Simulation summary

When rutile TiO2 ((111) thin film commensurately strained to MoO2, film space group C2/c) is calculated with r2SCAN+rVV10 (remark: not checked against measurements), the strain energy relative to the stress-free cell is 76.0 meV per formula unit, the mean in-plane stress (positive if tensile) is 7.0 GPa, the strain imposed on the film's plane through the basal lattice constant (positive if tensile) is 5.76 % and the strain imposed on the film's plane through lattice constant c (positive if tensile) is -5.76 %.

We ran r2SCAN+rVV10 on rev-vdW-DF2 geometries on an ordered monolayer of the carboxylic acid C19H38O2 (R-COOH → RCOO* + ½ H2, R = octadecyl) on bare Ag(111) (3.97 molecules per nm², 2 per cell) (remark: this kind of calculation missed its lab check; such changes were mostly too negative) and found that its change in work function on coating is -0.11 eV.

We ran transition-state theory on optB88-vdW//r2SCAN+rVV10 on the reaction N-H* + Ru(tmm)(CO)3 → N-Ru(CO)3(tmm·H)* (Ru(tmm)(CO)3 = tricarbonyl(trimethylenemethane)ruthenium) at a full inhibitor layer of hexafluoroacetylacetone (enol) (bound by Hhfac + NH2* → C5HO2F6* + NH3; 1.7 per nm²) on a-Si3N4 slab terminated by NH2 (4.3 nm⁻²) and NH (4.3 nm⁻²) (lateral cell area 1.16 nm², under 10 Pa of gas) (remark: not checked against measurements; from a constrained structure, not a true saddle; its edge-sharing tetrahedra may be unusually reactive; one patch of a glass that a learned potential made; the product can fall back, so it assumes a further step that takes 1 s; the slab has a lower form; with estimated vibrations) and found that its log10 of the net rate per site in s⁻¹, ignoring competing reactions (150 °C) is -25.6, its log10 of the net rate per site in s⁻¹, ignoring competing reactions (250 °C) is -22.2 and its log10 of the net rate per site in s⁻¹, ignoring competing reactions (350 °C) is -20.8.

We ran RPBE ΔSCF on r2SCAN+rVV10 geometries on a C atom (in C5CrO5; bonded to O and Cr, and to Cu of the surface; one of 4 alike) of reacted Cr(CO)6 (split into C5CrO5 (on Cu) and CO (on Cu)) on adsorbate-free Cu (111) facet (coverage = 1.14/nm2) (remark: its lab check passed, but had no case like this; other products may be lower) and found that its core-level C 1s binding energy (from the Fermi level, calibrated to one measured line) is 285.86 eV.

When a Ti atom (bonded to 6 N at 2.09 to 2.14 Å; 4.2 Å into the electrode from the electrode's outer plane) in a stack of monoclinic HfO2(010) between TiN(001) electrodes is calculated with r2SCAN meta-GGA (remark: one small model of the interface; the stack has a lower, rebuilt form), the Bader charge of Ti (ground state) is 1.83 e.

We ran ωB97M-V//r2SCAN+rVV10 on W(NtBu)2(NMe2)2 adsorbed on Si(111), with one CH3 on each top Si atom (molecular adsorbate, areal density 0.65 nm⁻²) (remark: not checked against measurements) and found that its adsorption energy (negative if bound) is -0.73 eV.

We ran LAK on r2SCAN geometries on a Zn atom (neighbours O at 1.95, 2.00, 2.00 and 2.08 Å; nearest metal In at 2.97 Å; 2.24 Å from the defect) at an O vacancy (charge +1; the missing O was bonded to 2 In, 1 Ga and 1 Zn; nearest metals Zn at 2.2 Å, In at 2.3 Å, In at 2.3 Å, Ga at 2.5 Å and Zn at 3.3 Å) in InGaZnO4 in the amorphous state (remark: not checked against measurements; a learned potential made the glass; the structure isn't a minimum in HSE06; it may ionize in a larger cell; the isotropic part lacks core polarization; this form is never the stable one in HSE06) and found that its isotropic ⁶⁷Zn hyperfine coupling is 23.4 MHz, its principal ⁶⁷Zn hyperfine value (smallest in size) is 18.9 MHz, its principal ⁶⁷Zn hyperfine value (middle in size) is 20.7 MHz and its principal ⁶⁷Zn hyperfine value (largest in size) is 30.6 MHz.

When the reaction AlH(N(CH3)3)* → AlH* + N(CH3)3* on Al-terminated γ-TiAl(110) is calculated with r2SCAN+rVV10//rev-vdW-DF2 (remark: the same calculation in rev-vdW-DF2 missed its lab check; the slab's lower magnetic state isn't used), the activation barrier from the adsorbed reactant is 0.49 eV.

We ran transition-state theory on ωB97M-V//r2SCAN+rVV10 on trimethylaluminium adsorbed on a full inhibitor layer of bis(dimethylamino)dimethylsilane (bound by SiMe2(NMe2)2 + H* → SiC4H12N* + C2H7N; 2.1 per nm²), less one molecule per cell, on a-SiO2 slab with 4.1 surface OH per nm² (lateral cell area 1.45 nm², under 10 Pa of gas) (remark: not checked against measurements; one patch of a glass that a learned potential made; the reference layer relaxed to a lower form; the slab has a lower form; with estimated vibrations) and found that its log10 of the equilibrium fractional coverage by the intact molecule, ignoring reactions (250 °C) is -2.4.

When Ca1 In4 Rh1 (Pmma) (structure optimized with r2SCAN, axes chosen so that a > c > b) is calculated with HSE06 hybrid DFT, the ballistic conductance per area (across the (111) plane) is 0.297 ×10¹⁵ S/m².

We ran RPBE//r2SCAN+rVV10 on the reaction In* + 3 F* + pyridine(g) → In vacancy + InF3(py)(g) (py = pyridine) at a top In atom (originally bonded to 6 F) on InF3(01-12) slab (surface unit cell of 1.17 nm²) (remark: not checked against measurements) and found that its overall reaction energy per atom removed is 2.13 eV.

When the third transition state in the aqueous cleavage of the Ge-O bond of GeF3-OGe(OH)3 (a cluster model of GeO2) by F⁻ (3 further explicit waters, etchant at 1 mol/L, associative path; at this point: 3 H transfers) is calculated with ωB97M-V/SMD//B3LYP-D4, the Ge-O Wiberg bond order (bond to the leaving group) is 0.53, the intrinsic atomic orbital charge on the central Ge is 1.82 e and the intrinsic atomic orbital charge on the leaving O is -0.92 e.

When Zr_i diffusion in wurtzite GaN (P63mc) (path: the lowest for long-range travel within one plane, charge +2) is calculated with r2SCAN meta-GGA (remark: a rival form or path lies close; a doubtful electronic state; not checked against measurements), the migration barrier at a hydrostatic volume change of -1.5% is 1.683 eV, the migration barrier at a hydrostatic volume change of +1.5% is 1.678 eV, the migration barrier at -2% biaxial strain in the (001) plane is 1.463 eV, the migration barrier at -1% strain under uniaxial stress along [100] in the most favourable orientation is 1.627 eV and the migration barrier at +1% strain under uniaxial stress along [100] in the most favourable orientation is 1.693 eV.

We ran DFT (PBEsol) on substitutional Hg at the Σ5(210)[001] symmetric tilt grain boundary in fcc Al (GB coverage: 1 Hg/(0.18 nm²), loading: tension along the GB normal, T: 0 K, lateral lattice: fixed, bicrystal: 32 sites, min. width: 4.0 Å, GB spacing: 15 Å) (remark: not checked against measurements; usually a few % past an instability) and found that its ideal tensile strength (the highest normal stress) is 8.3 GPa.

We ran r2SCAN+rVV10 + spin-orbit coupling on Se-substitutional C in freestanding ML GaSe (remark: such values missed their lab check) and found that its transition level above valence band (0/-1) is 1.17 eV, its transition level below conduction band (0/-1) is 1.40 eV, its transition level relative to the vacuum level (0/-1) is -4.89 eV, its transition level above valence band (-1/-2) is 3.02 eV, its transition level below conduction band (-1/-2) is -0.46 eV and its transition level relative to the vacuum level (-1/-2) is -3.03 eV.

We ran PBE0-D3(BJ)/SMD//B3LYP-D4 on the aqueous cleavage of the Si-As bond of Si(OH)3-AsH2 (a cluster model of arsenic-doped silicon) by F⁻ (3 additional explicit water molecules, 1 M etchant, associative mechanism) (remark: this method missed its lab check) and found that its Gibbs energy of the reactant complex relative to the separated reactants (25 °C) is 10.2 kJ/mol, its Gibbs energy of the first transition state relative to the separated reactants (Si-F forms, 25 °C) is 45.9 kJ/mol, its Gibbs energy of the first intermediate relative to the separated reactants (adduct, 25 °C) is 34.2 kJ/mol, its Gibbs energy of the second intermediate relative to the separated reactants (with the bond broken and a new group on the center, 25 °C) is -4.3 kJ/mol, its Gibbs energy of the third transition state relative to the separated reactants (H transfer, 25 °C) is 10.2 kJ/mol and its Gibbs energy of the product complex relative to the separated reactants (25 °C) is -41.5 kJ/mol.

We ran LAK on r2SCAN geometries on an O atom (bonded to 2 In and 2 Zn; 3.28 Å from the defect) at an O vacancy holding two H (charge +2; as one H on metal and a hydroxyl; the missing O was bonded to 4 In and 1 Zn; nearest metals Zn at 2.0 Å, In at 2.3 Å, In at 2.6 Å, In at 2.7 Å and In at 2.8 Å) in amorphous In-Zn oxide (In:Zn = 5:1) (remark: such values missed their lab check; a learned potential made the glass; the sign means little, as η is near 1) and found that its quadrupole coupling C_Q of ¹⁷O is 1.65 MHz.

When w-Al0.67Sc0.33N:Ga with Ga at 8.33% of cation sites ((0001) thin film under -3% biaxial strain, one quasirandom Al28Sc16Ga4N48 supercell) is calculated with DFT (PBEsol) (remark: the same calculation in r2SCAN+rVV10 missed its lab check), the optical permittivity perpendicular to c is 5.48 and the optical permittivity along c is 5.72.

We ran ωB97M-V//ωB97X-D3(BJ) on ion-pair production in the gas phase (e + CF3CF=CH2 → CH2CFCF2⁺ + F⁻ + e) (parent molecule: 2,3,3,3-tetrafluoropropene) (remark: not checked against measurements) and found that its thermochemical threshold energy at 0 K is 9.68 eV.

When the sublimation Hf2(NMe2)8(s) → Hf2(NMe2)8(g) (molecular crystal, space group C2/c, 2 formula units per primitive cell) is calculated with rev-vdW-DF2 (remark: this method missed its lab check on differences between like compounds), the change in zero-point energy on sublimation is -2.0 kJ/mol.

We ran optB88-vdW//r2SCAN+rVV10 on aniline adsorbed on hydroxylated monoclinic HfO2(-111), with 2.3 terminal OH and 2.3 bridging OH per nm² (1.31 nm² cell) (remark: not checked against measurements) and found that its molecular adsorption energy (negative if bound) is -1.66 eV.

We ran r2SCAN on r2SCAN+rVV10 geometries on a slab model of the orthorhombic Pbcn ZrO2 (001) surface (free-standing, 6 cation layers) (2 adsorbed H2O per face per 28 Å² surface unit cell, indices based on a 5.0 × 5.6 × 5.2 Å unit cell) (remark: the same calculation in r2SCAN+rVV10 missed its lab check; the Pbcn crystal isn't quite a minimum; it may have no barrier to the lower form; only metastable) and found that its surface energy (mean of both faces, relative to the crystal and free H2O at 0 K) is -0.2 J/m2.

When the gas-phase reaction MoMe6 + H2O → MoMe5(OH) + CH4 is calculated with PBE0-D3(BJ), the magnitude of the transition state's imaginary frequency is 1269 cm-1, the O-H distance in the transition state (breaking bond) is 1.245 Å, the Mo-C distance in the transition state (breaking bond) is 2.464 Å, the C-H distance in the transition state (forming bond) is 1.366 Å and the Mo-O distance in the transition state (forming bond) is 2.187 Å.

We ran PBEsol ΔSCF on r2SCAN+rVV10 geometries on an I atom (bonded to 3 Ir of the surface) of reacted HfI4 (split into HfI3 (on Ir) and I (on Ir)) on adsorbate-free Ir (111) facet (coverage = 0.98/nm2) (remark: not checked against measurements; other products may be lower) and found that its core-level I 3d5/2 binding-energy shift (relative to I bonded to Hf in gaseous HfI4, after adding the adsorbate-free surface's work function) is -0.80 eV.

We ran r2SCAN + T-matrix and Boltzmann transport on B on Zn's site in wurtzite ZnO (P63mc) (charge +1, no free-carrier scattering, 1e20 defects/cm³, averaged over directions) (remark: this method missed its lab check on dopants that give free carriers; the defect's scattering is probably a little low) and found that its lattice thermal conductivity at 300 K (free paths limited by boundaries to 20 nm) is 9.15 W/(m K), its lattice thermal conductivity at 300 K (free paths limited by boundaries to 100 nm) is 16.7 W/(m K) and its lattice thermal conductivity at 300 K (free paths limited by boundaries to 1000 nm) is 26.4 W/(m K).

We ran ωB97M-V//ωB97X-D3(BJ) on the gas-phase dissociation AlH(CF3)⁻ → AlH + CF3⁻ (remark: not checked against measurements) and found that its dissociation energy at 0 K is 1.89 eV.

When Ge_i diffusion in bixbyite In2O3 (Ia-3) (path: the lowest for long-range travel, charge +2) is calculated with HSE06 hybrid DFT (remark: not checked against measurements), the migration barrier is 0.93 eV.

We ran r2SCAN on r2SCAN+rVV10 geometries on one N2 molecule in hydrogenated amorphous carbon (a-C:H) with 36% H (modelled as C96H54) (at one cell's bottleneck, in a ring of 25 C atoms, centred 1.52 Å from the nearest atom of the undisturbed glass, closest contact N to H 2.10 Å) (remark: not checked against measurements; the glass is a bond-switching model; for the intact gas, which may also react with the glass) and found that its barrier to permeation (highest point of the easiest path through the glass, relative to the free gas) is 2.13 eV and its barrier to diffusion (highest point of the easiest path through the glass, relative to the lowest site) is 1.56 eV.

When the reaction Ru(EtCp)(dmpd) → Ru(dmpd)* + EtCp* (Ru(EtCp)(dmpd) = (2,4-dimethylpentadienyl)(ethylcyclopentadienyl)ruthenium) on bare (110) face of tungsten (lateral cell area 1.13 nm², under 10 Pa of gas) is calculated with transition-state theory on rev-vdW-DF2//r2SCAN+rVV10 (remark: this method missed its lab check on sticking probabilities; a higher saddle may lie on the way; crowded by its periodic images; the adsorbed molecule has a nearly broken bond; the saddle may be that of another motion), the Arrhenius activation energy of the reaction from the adsorbed state (250 °C) is 1.07 eV and the log10 of the rate constant of the reaction from the adsorbed state in s⁻¹ (250 °C) is 4.2.

When a substitutional Cr impurity at the Ge site in Ge1 Si3 (P-4m2) (alloy with ordered site occupancies) is calculated with HSE06 hybrid DFT, the distance from the Cr atom to its nearest neighbour, Si (charge 0) is 2.43 Å, the displacement of the Cr atom from the lattice site (charge 0) is 0.05 Å, the distance from the Cr atom to its nearest neighbour, Si (charge -1) is 2.42 Å and the displacement of the Cr atom from the lattice site (charge -1) is 0.07 Å.

When the gas-phase dissociation GeMe2(OMe)2 → GeMe(OMe)2 + CH3 is calculated with B2GP-PLYP-D3(BJ)//ωB97X-D3(BJ) (remark: not checked against measurements), the bond dissociation energy at 0 K is 3.41 eV.

We ran rev-vdW-DF2 on SiHI/C49-TiSi2(021) (Si-terminated, a < c < b) and found that its shortest bond from adsorbate Si to surface Si is 2.39 Å, its Si-H bond length within the adsorbate is 1.50 Å and its Si-I bond length within the adsorbate is 2.52 Å.